Computed values

r2SCAN meta-GGA gives a hydrogen interstitial (H_i) in MgAl2SiN4 (Pmn2_1, #31) (remark: in a cell of 32 atoms) an E_b of one added H atom of -2.89 eV and an effective volume of one added hydrogen atom of 2.4 Å³. r2SCAN meta-GGA predicts that Pd5AlI2 (I4/mmm, #139) has a net spin moment of 0.00 μB per atom. r2SCAN+rVV10 gives YCuS2 (Pnma, #62) a net spin moment of 0.00 μB per atom. r2SCAN meta-GGA gives CoGa5(BO3)6 (P321) a mass density of 4.99 g cm⁻³, a ΔE vs. competing phases of 10 meV per atom and an E_coh per atom of 5.84 eV/atom. r2SCAN meta-GGA predicts that CeBiHf6Si8O32 (I-4) has a V/N of 11.2 Å3/atom. HSE06 hybrid DFT predicts that HfSn4O10 (Pmma) has a calculated E_gap of 2.92 eV. r2SCAN meta-GGA predicts that xenotime-type GdAsO4 has a largest atomic magnetic moment of 6.88 μ_B, a magnetization of 0.00 T and an E(lowest non-FM order) − E(FM) of -1 meV per magnetic atom. r2SCAN meta-GGA predicts that PtSnGe (Cmce, #64) has a bulk modulus of 117 GPa.